Computed values

short-circuited Mo(110)/Pca2_1-Hf₀.₅Zr₀.₅O₂(001)/Mo(110) heterostructure, 8 cation planes thick, ordered alloy, bcc Mo strained to fit the film, abrupt single-domain model, polarization counted from cubic fluorite, with W in place of the metal of the electrode's first plane at its top interface, polarized away from the top interface; RPBE on r2SCAN+rVV10 geometries (remark: not checked against measurements); shift of the top interface's electron barrier from the unmodified interface's: -0.06 eV